Within PBE0-D3(BJ)//ωB97X-D3(BJ), the gas-phase ion-pair formation e⁻ + GeH(SiH3) → GeH⁺ + SiH3⁻ + e⁻ (remark: not checked against measurements) is found to have a thermochemical threshold at 0 K of 8.93 eV. the capture of a free electron by vapor-phase Co(SiCl₃)(CO)₃ with dissociation to Co(CO)₃⁻ + SiCl₃ was studied in PBE0-D3(BJ)//ωB97X-D3(BJ) (remark: not checked against measurements; the double hybrid and the other functionals disagree), where its thermochemical threshold at 0 K equals 0.60 eV. Within B2GP-PLYP-D3(BJ)//ωB97X-D3(BJ), dissociative electron attachment to gas-phase SnCl(NH₂)₂ forming NH₂⁻ and SnCl(NH₂) (remark: not checked against measurements) is found to have a thermochemical threshold at 0 K of 0.46 eV. NH₂⁻ formation from gaseous SiCl₂(NH₂)₂ by electron-induced ion-pair dissociation, leaving SiCl₂(NH₂)⁺ was studied in r2SCAN-D4//ωB97X-D3(BJ) (remark: not checked against measurements), where its thermochemical threshold at 0 K equals 11.01 eV. Within CCSD(T)//ωB97X-D3(BJ), the gas-phase dissociative electron attachment e⁻ + TaO(OH)2 → TaO(OH) + OH⁻ (remark: not checked against measurements) is found to have a thermochemical threshold at 0 K of 3.69 eV. Within ωB97M-V//ωB97X-D3(BJ), the gas-phase dissociative ionization e⁻ + Ge(CH2Ph)Cl3 → Ge(CH2Ph)Cl2 + Cl⁺ + 2 e⁻ (remark: not checked against measurements) is found to have a thermochemical threshold at 0 K of 16.96 eV. Within ωB97M-V//ωB97X-D3(BJ), the capture of a free electron by vapor-phase ReO₂(NH₂) with dissociation to ReO₂⁻ + NH₂ (remark: not checked against measurements) is found to have a thermochemical threshold at 0 K of 2.11 eV. the gas-phase dissociative ionization e⁻ + InBr3(py) → InBr3⁺ + pyridine + 2 e⁻ (py: pyridine) was studied in r2SCAN-D4//ωB97X-D3(BJ) (remark: not checked against measurements), where its thermochemical threshold at 0 K equals 11.33 eV. the gas-phase dissociative ionization e⁻ + Nb(NtBu)Cl → NbCl⁺ + NtBu + 2 e⁻ was studied in B2GP-PLYP-D3(BJ)//ωB97X-D3(BJ) (remark: not checked against measurements), where its thermochemical threshold at 0 K equals 12.93 eV. Within ωB97M-V//ωB97X-D3(BJ), the gas-phase ion-pair formation e⁻ + GaI2 → GaI⁺ + I⁻ + e⁻ (remark: not checked against measurements) is found to have a thermochemical threshold at 0 K of 7.08 eV. the gas-phase dissociative ionization e⁻ + GeMeI → GeI + CH3⁺ + 2 e⁻ was studied in B2GP-PLYP-D3(BJ)//ωB97X-D3(BJ) (remark: not checked against measurements), where its thermochemical threshold at 0 K equals 12.35 eV. the gas-phase dissociative electron attachment e⁻ + HNEt2 → CH3CH2NHCH2CH2⁻ + H (parent molecule: diethylamine) was studied in B2GP-PLYP-D3(BJ)//ωB97X-D3(BJ) (remark: not checked against measurements), where its thermochemical threshold at 0 K equals 4.05 eV. Within B2GP-PLYP-D3(BJ)//ωB97X-D3(BJ), the gas-phase dissociative electron attachment e⁻ + CuF(vtms) → Cu(vtms)⁻ (as loosely held pieces) + F (vtms: vinyltrimethylsilane) (remark: not checked against measurements) is found to have a thermochemical threshold at 0 K of 4.93 eV. the gas-phase dissociative electron attachment e⁻ + CuCl(NMe3) → Cu(NMe3)⁻ (as loosely held pieces) + Cl was studied in r2SCAN-D4//ωB97X-D3(BJ) (remark: not checked against measurements), where its thermochemical threshold at 0 K equals 4.44 eV. Within B2GP-PLYP-D3(BJ)//ωB97X-D3(BJ), the gas-phase ion-pair formation e⁻ + Ir(C5Me5)(C2H4) → Ir(C5Me5)⁻ + C2H4⁺ + e⁻ (remark: not checked against measurements) is found to have a thermochemical threshold at 0 K of 12.62 eV. Within r2SCAN-D4//ωB97X-D3(BJ), the gas-phase dissociative ionization e⁻ + SnH2Et → SnH2 + C2H5⁺ + 2 e⁻ (remark: not checked against measurements) is found to have a thermochemical threshold at 0 K of 9.79 eV.